a 3-atom Pd cluster on monolayer WSe2, lowest heaped or upright form by r2SCAN+rVV10 => shortest intracluster Pd–Pd distance 2.50 Å, shortest bond length to surface Se 2.44 Å, total Bader charge of the cluster 0.00 e, cluster net spin magnetic moment from Hirshfeld analysis 1.6 μB, E_adh, frozen free-cluster reference (positive = bound) 2.40 eV
a 3-atom Pd cluster on bare AlN(10-10), lowest heaped or upright form by r2SCAN+rVV10 => shortest intracluster Pd–Pd distance 2.54 Å, shortest bond length to surface N 2.13 Å, total Bader charge of the cluster -0.50 e, cluster net spin magnetic moment from Hirshfeld analysis 1.7 μB, E_adh, frozen free-cluster reference (positive = bound) 4.59 eV
Pd_5 adsorbed on the (2×2) O(hcp)/Ru(0001) surface at 0.25 ML O coverage, energetically preferred flat adsorption geometry by r2SCAN+rVV10 (remark: the slab's magnetism may be an artefact) => shortest intracluster Pd–Pd distance 2.72 Å, shortest bond length to surface Ru 2.61 Å, total Bader charge of the cluster -0.30 e, cluster net spin magnetic moment from Hirshfeld analysis 0.0 μB, E_adh, frozen free-cluster reference (positive = bound) 12.55 eV
adsorbed palladium cluster of 6 atoms on clean GaN(10-10), lowest-energy 3D or upright configuration by r2SCAN+rVV10 => shortest intracluster Pd–Pd distance 2.53 Å, shortest bond length to surface N 2.14 Å, total Bader charge of the cluster -0.10 e, cluster net spin magnetic moment from Hirshfeld analysis 0.0 μB, E_adh, frozen free-cluster reference (positive = bound) 9.47 eV